Simulation summary

According to r2SCAN on r2SCAN+rVV10 geometries, a surface Si atom (bonded to 3 Si, and to O of the adsorbate; 2.1 Å below the adsorbate-free surface's top heavy atom) beside reacted MoO2Cl2 (turned into BrCl2MoO2 (with Br from the slab, on Si)) on Br/Si(100)-(2×1) (1 ML, one Br per dimer atom) (adsorption density 0.85 nm⁻²) (remark: other products may be lower) has a Bader charge of Si (ground state) of 0.80 e and a Bader charge of Si (with the core hole, counting its charge) of -0.22 e.
At the DFT (r2SCAN) level, Si on In's site next to Zn on Ga's site in CuAu-I ordered InGaAs2 [P-4m2] (In and Ga in alternate (001) planes (the real alloy is mostly random), charge 0, atom: Si with 4 As at 2.39 to 2.42 Å, part of the defect) shows a Bader charge of Si (ground state) of 1.11 e.
According to DFT (r2SCAN), fluorine substituting for oxygen next to silicon substituting for germanium in rutile GeO2 [P42/mnm] (charge +1, atom: Si with 5 O at 1.70 to 1.77 Å and 1 F at 2.10 Å, part of the defect) has a Bader charge of Si (ground state) of 3.25 e.
At the r2SCAN on r2SCAN+rVV10 geometries level, a Si atom (bonded to 4 O, and to N of the surface) of intact adsorbed Si(OEt)4 on clean (0001) surface of β-Si3N4 (adsorption density 0.67 nm⁻²) (remark: the surface is metastable, as it has a lower form; partly dissociated, with a bond stretched by over 18%) shows a Bader charge of Si (ground state) of 3.17 e, a Bader charge of Si (with the core hole, counting its charge) of 3.21 e and an adsorbate's gain of Bader electrons with the core hole (which overstates the charge transfer) of 0.39.
According to DFT (r2SCAN), a Si atom (bonded to 3 O at 1.65 to 1.67 Å and 1 N at 1.65 Å; bonded to the added N; 5.4 Å into the amorphous SiO2 from the electrode's outer plane) at N on O's site (4.4 Å into the amorphous SiO2 from the electrode's outer plane) in a stack of amorphous SiO2 between Ru(0001) electrodes with 1.1 more O per nm² (remark: one small model of the interface) has a Bader charge of Si (ground state) of 3.31 e and a gain of electrons on the atom with a core hole (in the bands within about 1 eV of the Fermi level) of -0.06.
According to r2SCAN on r2SCAN+rVV10 geometries, a surface Si atom (bonded to 2 Si and 4 Ti, and to Se of the adsorbate; level with the adsorbate-free surface's top heavy atom) beside reacted H2Se (split into HSe (on Si and Ti) and H (on Si and Ti)) on TiSi2(001) (Strukturbericht C54, clean surface) (adsorption density 0.64 nm⁻²) (remark: the thin slab distorts; the surface is metastable, as it has a lower form; other products may be lower) has a Bader charge of Si (ground state) of -0.22 e and a Bader charge of Si (with the core hole, counting its charge) of -0.80 e.
At the r2SCAN on r2SCAN+rVV10 geometries level, a Si atom (bonded to 2 H and 2 N, and to O of the surface) of intact adsorbed SiH2(NHtBu)2 on amorphous InGaZnO4 with a surface OH density of 6.9 nm⁻² (adsorption density 0.43 nm⁻²) (remark: one small patch, and a learned potential made the glass; the surface is metastable, as it has a lower form; a bond of the surface opens) shows a Bader charge of Si (ground state) of 2.97 e, a Bader charge of Si (with the core hole, counting its charge) of 2.56 e and an adsorbate's gain of Bader electrons with the core hole (which overstates the charge transfer) of 0.31.
At the r2SCAN on r2SCAN+rVV10 geometries level, a Si atom (bonded to 2 Cl, and to O of the surface) of intact adsorbed SiCl2 on amorphous HfO2 with a surface OH density of 6.7 nm⁻² (adsorption density 0.84 nm⁻²) (remark: one small patch, and a learned potential made the glass; a bond of the surface opens) shows a Bader charge of Si (ground state) of 1.67 e, a Bader charge of Si (with the core hole, counting its charge) of 1.60 e and an adsorbate's gain of Bader electrons with the core hole (which overstates the charge transfer) of 0.40.
At the r2SCAN on r2SCAN+rVV10 geometries level, a surface Si atom (bonded to Si and 2 Ge, and to F of the adsorbate; 0.5 Å below the adsorbate-free surface's top heavy atom; one of 2 alike) beside reacted WF6 (split into F5W (on Ge and Si) and F (on Si)) on uncovered (100) face of Si0.5Ge0.5, reconstructed into asymmetric dimers with primitive (2×2) periodicity (adsorption density 0.82 nm⁻²) (remark: one random arrangement of the alloy; other products may be lower; less sure, as electrons probably drifted into a level that the hole pulls down) shows a Bader charge of Si (with the core hole, counting its charge) of 0.21 e.